[r²SCAN] K₂BaSnI₆ in R3, #146: ΔEf = -1.44 eV per atom